{"compound": "orthorhombic zirconium orthosilicate (ZrSiO₄)", "space_group": "P2₁2₁2", "expt.": "ZrSiO4 (zircon, I41/amd): formation enthalpy -2033.4 kJ/mol (298 K)", "method": "r2SCAN+rVV10", "remark": "doubtful: it includes the strain energy of another functional's geometry", "formation energy [eV/atom]": -3.19}
{"compound": "cubic La₄SbAs₃", "space_group": "Pm3̄m", "method": "PET-MAD-S 1.6 (machine-learned potential)", "formation energy [eV/atom]": -1.71}
{"compound": "trigonal Zr₁₀AlCd₆Sn", "space_group": "P3̄1m", "method": "SevenNet-l3i5 (machine-learned potential)", "formation energy [eV/atom]": -0.14}
{"compound": "tetragonal scandium orthoniobate (ScNbO₄)", "space_group": "P4̄m2", "method": "r2SCAN meta-GGA", "formation energy [eV/atom]": -3.23}